First-principles data

Hf6VSb2 in P-62m, +3.6% shear strain between [1-100] and [0001] by r²SCAN -> density of states N(E) averaged over approximately E<sub>F</sub> ± 0.2 eV 0.742 states/eV per atom, ΔE vs. the undeformed cell 7.156 meV per atom, τ 3.017 GPa
PdPt in Cmmm, orthorhombic by r²SCAN (remark: doubtful: the cells may differ in a second way, such as a distortion that only some of them made, so their differences needn't come from the stated change) -> density of states N(E) averaged over approximately E<sub>F</sub> ± 0.2 eV 1.270 states/eV per atom
Ge5Si4C in Imm2, +0.5% biaxial strain in the (001) plane by GFN1-xTB (tight binding) -> density of states N(E) averaged over approximately E<sub>F</sub> ± 0.2 eV 0.051 states/eV per atom, ΔE vs. the undeformed cell 0.410 meV per atom, average in-plane normal stress (+ tensile, − compressive) 0.715 GPa
MgCo2Si in Fm-3m by LDA -> density of states N(E) averaged over approximately E<sub>F</sub> ± 0.2 eV 0.513 states/eV per atom, average band velocity magnitude at E<sub>F</sub> 2.860 10⁵ m/s
HfAu4 in I4/m by MS1 -> density of states N(E) averaged over approximately E<sub>F</sub> ± 0.2 eV 0.227 states/eV per atom
CaCu<sub>4</sub>EuMg<sub>4</sub> in P-1, triclinic by HSE -> density of states N(E) averaged over approximately E<sub>F</sub> ± 0.2 eV 0.414 states/eV per atom, electron spin polarization in an energy window around E<sub>F</sub> 3.69 %, largest on-site spin moment 6.984 Bohr magnetons
Au<sub>6</sub>La<sub>2</sub>Tl in P-3m1, trigonal, in the unit cell of La<sub>2</sub>Au<sub>6</sub>Al by r²SCAN -> density of states N(E) averaged over approximately E<sub>F</sub> ± 0.2 eV 0.417 states/eV per atom, Hill shear modulus 20.92 GPa, Hill-averaged Young's modulus 59.39 GPa, elastic stiffness coefficient c<sub>11</sub> 139.1 GPa, elastic stiffness coefficient c<sub>12</sub> 102.4 GPa, elastic stiffness coefficient c<sub>13</sub> 116.7 GPa
Fe<sub>4</sub>Hf<sub>3</sub>Ta in P4/mmm, tetragonal by WC -> density of states N(E) averaged over approximately E<sub>F</sub> ± 0.2 eV 0.592 states/eV per atom, electron spin polarization in an energy window around E<sub>F</sub> 58.78 %, largest on-site spin moment 0.665 Bohr magnetons, MAE (positive for easy axis) 0.000 meV per atom, magnetocrystalline anisotropy energy per unit volume (positive values favor an easy axis) -0.002 MJ/m³, m<sub>L</sub> (most magnetic element) 0.016 Bohr magnetons
TiFe2Ga in Fm-3m by MS1 (remark: doubtful: the cells may differ in a second way, such as a distortion that only some of them made, so their differences needn't come from the stated change) -> density of states N(E) averaged over approximately E<sub>F</sub> ± 0.2 eV 0.995 states/eV per atom
rock-salt VN in Fm-3m, at 8 GPa by LDA -> density of states N(E) averaged over approximately E<sub>F</sub> ± 0.2 eV 0.746 states/eV per atom, average band velocity magnitude at E<sub>F</sub> 4.815 10⁵ m/s
Mo<sub>2</sub>Ta<sub>5</sub> in C2/m, monoclinic by r2SCAN+rVV10 -> density of states N(E) averaged over approximately E<sub>F</sub> ± 0.2 eV 0.839 states/eV per atom
VS in F-43m by vdW-DF-cx -> density of states N(E) averaged over approximately E<sub>F</sub> ± 0.2 eV 0.551 states/eV per atom, average band velocity magnitude at E<sub>F</sub> 3.901 10⁵ m/s, electron spin polarization in an energy window around E<sub>F</sub> -4.72 %, largest on-site spin moment 2.028 Bohr magnetons
Ag4NiPtSe4 in Cm, on the lattice of Na4NiPtSe4 by GGA-PBEsol -> density of states N(E) averaged over approximately E<sub>F</sub> ± 0.2 eV 0.085 states/eV per atom
Hf5CrCo4 in P4/mmm by HSE -> density of states N(E) averaged over approximately E<sub>F</sub> ± 0.2 eV 0.415 states/eV per atom, electron spin polarization in an energy window around E<sub>F</sub> -13.52 %, largest on-site spin moment 3.090 Bohr magnetons
Co<sub>3</sub>GeSi<sub>2</sub>Ti<sub>3</sub> in P-6, hexagonal, +3% strain along the [0001] axis, no transverse cell relaxation by r²SCAN -> density of states N(E) averaged over approximately E<sub>F</sub> ± 0.2 eV 0.638 states/eV per atom, ΔE vs. the undeformed cell 10.42 meV per atom, uniaxial tensile stress (negative in compression) 8.724 GPa
MoNiRu<sub>2</sub> in P4/mmm, tetragonal by HSE12 -> density of states N(E) averaged over approximately E<sub>F</sub> ± 0.2 eV 0.315 states/eV per atom, average band velocity magnitude at E<sub>F</sub> 8.494 10⁵ m/s